First-principles data

With DFT-PBEsol, we obtain for PbSb2O6 (P-31m) (+1% biaxial strain in the (0001) plane) an ε_zz (z normal to the (0001) plane) of -1.166 %.
With DFT-PBEsol, we obtain for rubidium yttrium sulfide (RbYS2) (R-3m) (-3% biaxial strain in the (0001) plane) an ε_zz (z normal to the (0001) plane) of 1.876 %.
With DFT-PBEsol, we obtain for hexagonal close-packed osmium (-0.8% biaxial strain in the (0001) plane) an ε_zz (z normal to the (0001) plane) of 0.362 %.
Calculations on GaBP2 (P3m1) (+1% biaxial strain in the (0001) plane) with DFT-PBEsol yield an ε_zz (z normal to the (0001) plane) of -0.265 %.
With DFT-PBEsol, we obtain for beryllium zinc selenide (BeZnSe2) (R3m) (+0.5% biaxial strain in the (0001) plane) an ε_zz (z normal to the (0001) plane) of -0.273 %.
With DFT-PBEsol, we obtain for InAlP2 (P3m1) (-4.5% biaxial strain in the (0001) plane) an ε_zz (z normal to the (0001) plane) of 2.576 %.
With DFT-PBEsol, we obtain for 3R-silver indium oxide (-0.5% biaxial strain in the (0001) plane) an ε_zz (z normal to the (0001) plane) of 0.280 %.
Calculations on magnesium zinc oxide (MgZnO2) (R-3m) (+3% biaxial strain in the (0001) plane) with DFT-PBEsol yield an ε_zz (z normal to the (0001) plane) of -1.835 %.